According to GGA-PBEsol, interstitial H at the Σ9 (221)[1-10] symmetric tilt grain boundary in diamond-cubic Si (charge 0, one solute atom per 1.33 nm²) (remark: not checked against measurements) has a segregation energy from an interstitial site in bulk Si (negative if bound) (most stable site) of -0.19 eV.